Compound & Case & Method & Remark & Minimum segregation energy over all sites, relative to a substitutional site in bulk CoSi$_2$ (negative if bound) [eV] \\
\hline
Sn substituted on the Co sublattice at the Si-terminated CoSi$_2$(111) ‖ β-Si$_3$N$_4$(0001) coincidence interface & area per solute 0.49 nm², supercell with 4:1 surface cells, rotation angle 0°, in-plane strains in Si$_3$N$_4$ of -1.2% and -1.2% & PBEsol & not checked against measurements; an idealized interface, with no sites tried inside the Si3N4; depends on the coverage, as the cell is narrow & -1.62 \\